Calculated properties

SnPdTh (space group P63mc)
functional: r2SCAN
E_f: -0.90 eV atom⁻¹

TiLiTe2 (space group P-3m1)
functional: r2SCAN+D4
E_f: -0.99 eV atom⁻¹

ordered Cd0.5Zn0.5Cl2 (space group I-4)
functional: r2SCAN+rVV10
E_f: -1.37 eV atom⁻¹

KNiO5P (space group Pna21)
functional: r2SCAN+U
E_f: -1.80 eV atom⁻¹

zinc indium sulfide (ZnIn2S4) (space group Cmcm)
functional: PBE
E_f: -0.44 eV atom⁻¹

potassium pyrosulfate (K2S2O7) (space group P1)
functional: PBEsol
E_f: -1.75 eV atom⁻¹
lab value: K2S2O7 (monoclinic, C2/c): formation enthalpy -1984.5 kJ/mol (298 K)

potassium thioantimonite (K3SbS3) (space group P63)
functional: PBE
E_f: -0.96 eV atom⁻¹

AuRh5Sc2B2 (space group P4/mmm)
functional: r2SCAN
E_f: -0.71 eV atom⁻¹